* CmHAt2 (P63/mmc): r2SCAN+rVV10 calculated direct gap E_g^dir 2.54 eV, calculated SOC-corrected band gap 1.71 eV
* La5GaSe8 (I-4): HSE06 hybrid DFT calculated direct gap E_g^dir 2.14 eV, calculated SOC-corrected band gap 1.67 eV
* Sr3CuMnO6 (C2/c): r2SCAN+U calculated direct gap E_g^dir 2.15 eV
* Rb2CuRhF6 (Fm-3m): HSE06 hybrid DFT calculated direct gap E_g^dir 1.90 eV, calculated SOC-corrected band gap 1.64 eV
* LiCuIn2S4 (I-4): HSE06 hybrid DFT calculated direct gap E_g^dir 2.00 eV, calculated SOC-corrected band gap 1.97 eV
* NaLu(SeO4)2 (C2/m): HSE06 hybrid DFT calculated direct gap E_g^dir 5.68 eV, calculated SOC-corrected band gap 5.66 eV
* Na2CdTe2 (Ibam): HSE06 hybrid DFT calculated direct gap E_g^dir 2.23 eV, calculated SOC-corrected band gap 1.99 eV, calculated minimum direct band gap with spin-orbit coupling 1.99 eV
* RbY3F10 (P63mc): HSE06 hybrid DFT calculated direct gap E_g^dir 9.49 eV, calculated SOC-corrected band gap 9.49 eV
* Hg2Mn3O8 (C2/m): HSE06 hybrid DFT calculated direct gap E_g^dir 2.82 eV, calculated SOC-corrected band gap 2.66 eV
* Cs2AgNbS4 (Fddd): HSE06 hybrid DFT calculated direct gap E_g^dir 2.97 eV, calculated SOC-corrected band gap 2.79 eV
* C24H30N4NiO2 (P-1): HSE06 hybrid DFT calculated direct gap E_g^dir 3.45 eV, calculated SOC-corrected band gap 3.45 eV
* KLi2PbF8 (P-1): HSE06 hybrid DFT calculated direct gap E_g^dir 4.30 eV, calculated SOC-corrected band gap 4.25 eV
* CsRbAs2S4 (C2): r2SCAN+rVV10 calculated direct gap E_g^dir 2.11 eV
* CsLiScBr5 (C2/c): HSE06 hybrid DFT calculated direct gap E_g^dir 4.27 eV, calculated SOC-corrected band gap 4.13 eV, calculated minimum direct band gap with spin-orbit coupling 4.13 eV
* C19H15NO4 (P-1): HSE06 hybrid DFT calculated direct gap E_g^dir 3.68 eV, calculated SOC-corrected band gap 3.68 eV
* C10H8Cl4CuN2 (P-1): r2SCAN+rVV10 calculated direct gap E_g^dir 1.54 eV
* Na3PrAc2Te6 (C2/m): HSE06 hybrid DFT (remark: 4f levels left out) calculated direct gap E_g^dir 2.19 eV, calculated SOC-corrected band gap 1.82 eV, calculated minimum direct band gap with spin-orbit coupling 1.97 eV
* Mn2Cr3O12 (P21/c): HSE06 hybrid DFT calculated direct gap E_g^dir 2.38 eV
* SrCaNp2O8 (P2/c): HSE06 hybrid DFT calculated direct gap E_g^dir 3.07 eV
* ScWReO8 (P3m1): HSE06 hybrid DFT calculated direct gap E_g^dir 4.71 eV, calculated SOC-corrected band gap 4.65 eV, calculated minimum direct band gap with spin-orbit coupling 4.65 eV
* Rb2LiRhF6 (Fm-3m): HSE06 hybrid DFT calculated direct gap E_g^dir 4.39 eV, calculated SOC-corrected band gap 4.29 eV
* CuMgP2O7 (P-1): HSE06 hybrid DFT calculated direct gap E_g^dir 4.41 eV
* KUBr5 (C2/c): r2SCAN+U calculated direct gap E_g^dir 1.90 eV, calculated SOC-corrected band gap 1.73 eV
* Rb3IO4 (Imm2): HSE06 hybrid DFT calculated direct gap E_g^dir 3.57 eV, calculated SOC-corrected band gap 3.56 eV, calculated minimum direct band gap with spin-orbit coupling 3.56 eV
* TlCrP2S7 (C2): HSE06 hybrid DFT calculated direct gap E_g^dir 2.91 eV, calculated SOC-corrected band gap 2.87 eV
* Cu2MnZrS4 (I-42m): HSE06 hybrid DFT calculated direct gap E_g^dir 2.35 eV
* Cs2UOI5 (I4mm): HSE06 hybrid DFT calculated direct gap E_g^dir 2.77 eV
* Cd(H2PO4)2·2H2O (P21/c): HSE06 hybrid DFT calculated direct gap E_g^dir 6.42 eV, calculated SOC-corrected band gap 6.42 eV
* AgInGeS3 (Cmcm): HSE06 hybrid DFT calculated direct gap E_g^dir 1.76 eV, calculated SOC-corrected band gap 1.64 eV
* KNaVO3 (C2/c): r2SCAN+U calculated direct gap E_g^dir 1.68 eV
* InGeTaS5 (P-1): HSE06 hybrid DFT calculated direct gap E_g^dir 0.98 eV, calculated SOC-corrected band gap 0.78 eV, calculated minimum direct band gap with spin-orbit coupling 0.99 eV
* YInSe2 (R-3m): HSE06 hybrid DFT calculated direct gap E_g^dir 2.06 eV, calculated SOC-corrected band gap 1.15 eV